| compound | case | functional | remark | result |
|---|---|---|---|---|
| substitutionally Ce-doped MgZnO$_{2}$ (Pmc21, 12.5% of Mg sites, 2.6×10²¹ cm⁻³) | ordered alloy, periodic array of neutral dopants, at the undoped r2SCAN lattice, no spin-orbit coupling | TASK on r²SCAN geometries | not checked against measurements | CBM weight on Ce 6.5 %; minority-minus-majority spin splitting of the conduction band minimum (CBM) 0.117 eV |
| β-Si3N4(0001) with 6.0 Si-H and 6.0 NH per nm² | Hf atom (bonded to H and 4 Cl) of intact adsorbed HfCl4, coverage 0.67 per nm² | PBEsol ΔSCF on r²SCAN+rVV10 geometries | its lab check passed, but had no case like this; its calibration, in a metal, may not carry over; less sure, as electrons probably drifted into a level that the hole pulls down; less sure for a transition metal in a compound | Hf 4f7/2 binding energy (referenced to the vacuum level of the adsorbate-free surface, calibrated to one measured line) 22.23 eV |